Task: estimate the DFT (r2SCAN) result for N trapped at a vacancy in Ta (space group Im-3m) (vacancies in equilibrium, under 1 bar of N2, if no compound forms) (remark: not checked against measurements; beyond the dilute limit, so only a formal value).
Answer: log10 of the solubility in N atoms per host atom (100 °C) -0.7 and log10 of the solubility in N atoms per host atom (400 °C) -1.8

Q: What does RPBE on rescaled r2SCAN geometries give for interstitial N in V2AlC (space group P63/mmc) (under 1 bar of N2, if no compound forms) (remark: not checked against measurements)?
A: The log10 of the solubility in N atoms per host atom (100 °C) is -2.2, the log10 of the solubility in N atoms per host atom (400 °C) is -3.5 and the log10 of the solubility in N atoms per host atom (800 °C) is -4.1.

Task: estimate the RPBE on rescaled r2SCAN geometries result for interstitial N in MoP (space group P-6m2) (under 1 bar of N2, if no compound forms) (remark: not checked against measurements).
Answer: log10 of the solubility in N atoms per host atom (100 °C) -43.9, log10 of the solubility in N atoms per host atom (400 °C) -26.5 and log10 of the solubility in N atoms per host atom (800 °C) -18.3